DFT results

With transition-state theory on r²SCAN+rVV10 (no better than guessing on published processes), we obtain for the initial uptake of tetrakis(dimethylamido)molybdenum with no inhibitor on bare TiSi2(001) (C54 phase) vs OH-terminated amorphous SiO2 (4.1 groups/nm²) (precursor gas at 10 Pa) (remark: this method missed its lab check on sticking probabilities; first steps on ideal surfaces, not a film's selectivity; one patch of a glass that a learned potential made; the slab has a lower form; this approach missed its lab check on selectivity; uptake on SiO2 may be too high; uptake on TiSi2(001) may be too high) a log₁₀ of the uptake selectivity ratio, TiSi2(001) over SiO2, at 150 °C of 0.0, a log₁₀ of the uptake selectivity ratio, TiSi2(001) over SiO2, at 250 °C of 0.0 and a log₁₀ of the uptake selectivity ratio, TiSi2(001) over SiO2, at 350 °C of 0.0.